Compound & Symmetry & System & Method & Remark & Result \\
\hline
Lu$_6$N$_3$S$_2$O & C2/m & - & HSE06 & - & cell volume per atom 15.3 Å3/atom \\
SrPtTe & I41md & - & r²SCAN & doubtful: two programs disagree under PBEsol & c lattice constant 15.98 angstrom \\
ordered In$_{0.5}$Ga$_{0.5}$Te & P3m1 & - & LDA & doubtful: it includes the strain energy of another functional's geometry & heat of formation -0.27 eV atom⁻¹ \\
HgCu$_4$ & I4/m & - & WC & - & heat of formation 0.01 eV atom⁻¹ \\
NiCo$_2$SiGe & P$\bar{6}$m2 & under 6 GPa pressure & r²SCAN & - & cell volume per atom 11.7 Å3/atom \\
Ca2SSe & R-3m & -0.75% uniaxial strain along [0001] & LDA & - & calculated smallest direct gap 2.785 eV \\
Ta2W2Mo & I4mm & - & optB86b-vdW & - & heat of formation -0.13 eV atom⁻¹ \\
Sr$_2$Sc$_2$O$_2$S$_3$ & C2/m & - & optB86b-vdW & doubtful: it includes the strain energy of another functional's geometry & heat of formation -2.72 eV atom⁻¹ \\
WTiSiGe$_3$ & Amm2 & - & HSE06 & - & calculated band-gap energy 0.00 eV \\
TiTaS3Se & P3m1 & - & LDA & - & heat of formation -1.26 eV atom⁻¹ \\
NbCo2Cu & P4/mmm & - & OFR2 & - & cell volume per atom 11.9 Å3/atom \\
Sc$_3$PdGa$_2$ & P4/mmm & - & rVV10 & - & density of states within about 0.2 eV of the Fermi energy 0.501 states/eV per atom \\